First-principles data

CSi3 (space group Pm), neutral Si vacancy (site 2 of 9), 24-atom cell
functional: r2SCAN+rVV10
density of electronic states g(E) within roughly 0.4 eV on either side of the Fermi level: 0.170 states/eV per atom

rhombohedral Mg$_{3}$ZnO$_{4}$ (11$\bar{2}$0) (space group R$\bar{3}$m), film thickness 6.0 Å
functional: GGA-PBEsol
electron affinity (EA): 3.32 eV

monoclinic NbWS$_{2}$Se$_{2}$ (space group Pm)
functional: DFT-LDA
remark: doubtful: it includes the strain energy of another functional's geometry
ΔH$_{f}$: -0.93 eV/atom

rhombohedral Li$_{2}$NbBiO$_{6}$ (11$\bar{2}$0) (space group R$\bar{3}$), film thickness 7.9 Å
functional: PBE0@PBE
calculated direct gap E$_{g}$,dir: 3.116 eV

trigonal Au$_{2}$Cu (space group P$\bar{3}$m1), H$_{\mathrm{i}}^{×}$ defect, 27 atoms per supercell
functional: GGA-PBEsol
density of electronic states g(E) within roughly 0.4 eV on either side of the Fermi level: 0.282 states/eV per atom

Al3GaInAs5 (space group R3m)
functional: GGA-PBE
length of lattice vector a: 4.116 Å
length of lattice vector c: 50.48 Å
D$_{calc}$: 4.305 g/cm³
mean nearest-neighbor separation: 2.495 Å
minimum nearest-neighbour distance: 2.474 Å

cubic Pt$_{3}$Au (space group Pm$\bar{3}$m)
functional: GGA-PBEsol
remark: doubtful: it includes the strain energy of another functional's geometry
ΔH$_{f}$: 0.07 eV/atom

Lu3ScS4 (space group Pm-3m), neutral Sc vacancy, 32-atom cell
functional: GGA-PBE
density of electronic states g(E) within roughly 0.4 eV on either side of the Fermi level: 0.416 states/eV per atom

trigonal Hg$_{3}$Zn$_{3}$Se$_{5}$Te (space group P3m1)
functional: GGA-PBE
ΔH$_{f}$: -0.41 eV/atom

hexagonal Cr$_{2}$AsSb (11$\bar{2}$0) (space group P$\bar{6}$m2), film thickness 3.8 Å
functional: GGA-PBE
mean nearest-neighbor separation: 2.533 Å
extent of the slab's atomic coordinates along the surface normal: 3.087 Å
minimum nearest-neighbour distance: 2.478 Å

orthorhombic CuZnO$_{2}$ (space group Pmma)
functional: GGA-PBEsol
volume per atom: 13.6 Å^3/atom

Zr (space group Fm-3m), (001) surface, 6.8 Å film
functional: GGA-PBE
mean nearest-neighbor separation: 3.102 Å
extent of the slab's atomic coordinates along the surface normal: 4.239 Å
minimum nearest-neighbour distance: 3.102 Å

tetragonal HfThSi$_{2}$O$_{8}$ (space group I$\bar{4}$m2)
functional: GGA-PBEsol
aggregate compressional wave velocity V$_{P}$: 6.624 km s⁻¹
S-wave velocity of the polycrystalline material: 3.368 km s⁻¹
Debye temperature Θ$_{D}$ from the average sound velocity: 490.6 K

cubic CoNi$_{3}$Si$_{8}$ (space group Pm$\bar{3}$m), Si$_{\mathrm{Ni}}^{×}$ defect, vs. pure elements, 24 atoms/cell
functional: PET-OMat-S (machine-learned potential)
energy of formation: 3.49 eV

tetragonal tin disulfide (SnS$_{2}$) (space group I4$_{1}$/amd)
functional: GGA-PBE
calculated largest eigenvalue gap in the neighborhood of the Fermi level: 1.170 eV
calculated ε(lowest unoccupied) − ε(highest occupied): 1.170 eV
expt.: SnS2 (P-3m1): band gap 2.31 eV

orthorhombic Pt$_{2}$GaSb (space group Pmn2$_{1}$)
functional: PET-MAD-S 1.6 (machine-learned potential)
volume per atom: 18.0 Å^3/atom